Calculated properties

Task: estimate the PBEsol ΔSCF on r2SCAN+rVV10 geometries result for a surface Ru atom (bonded to 9 Ru, and to 2 C and Hf of the adsorbate; 0.1 Å above the adsorbate-free surface's top heavy atom) beside intact adsorbed HfCp2Me2 on clean Ru(0001) surface (at a coverage of 0.99/nm²) (remark: its lab check passed, but had no case like this; partly dissociated, with a bond stretched by over 18%).
Answer: Ru 3d5/2 BE (vs. E$_F$, one-point calibration to experiment) 279.77 eV and Ru 3d5/2 relative binding energy (substrate line set to zero) -0.22 eV